With revPBE, we obtain for the (11-20) surface plane of WC-type niobium mononitride (5.9-Å-thick slab) (remark: doubtful: it includes the strain energy of another functional's geometry) a surface energy γ of 2.80 J/m².